Formula & Case & Theory & Remark & Fermi contact hyperfine constant of ⁷⁵As [MHz] & b(⁷⁵As) (anisotropic hf term, A∥ = a + 2b) [MHz] \\
\hline
GaAs & pair made of a vacancy on the gallium sublattice and arsenic-site sulfur, charge 0, spin 1, about Cs symmetry, nucleus: As with 4 Ga at 2.45 to 2.48 Å, 4.11 Å from the atom with the most spin, mean of 2 alike & PBEsol on HSE06 geometries & the ground state is unsure; the isotropic part lacks core polarization; in a test radical the isotropic part was over 25% off the all-electron value & 10.3 & 6.75 \\